Computed values

1. one Ag atom on free-standing graphene with a divacancy: HSE06+rVV10 on r²SCAN+rVV10 geometries (remark: the same calculation in r2SCAN+rVV10 missed its lab check) E_b at the lowest-energy site, relative to the free atom (positive = bound) 2.85 eV, energy at the penetration transition state, referenced to the free atom -0.64 eV, energy change from an adatom on the pristine sheet to the most stable site -2.67 eV, transition-state energy of through-layer migration, adatom on the pristine layer as reference -0.46 eV
2. isolated Bi atom on defective free-standing ML 1H-MoS2 (one V_S, upper S sublayer): RPBE on r²SCAN+rVV10 geometries (remark: the same calculation in r2SCAN+rVV10 missed its lab check) E_b at the lowest-energy site, relative to the free atom (positive = bound) 2.06 eV, energy at the penetration transition state, referenced to the free atom 6.19 eV, energy change from an adatom on the pristine sheet to the most stable site -2.12 eV, transition-state energy of through-layer migration, adatom on the pristine layer as reference 6.14 eV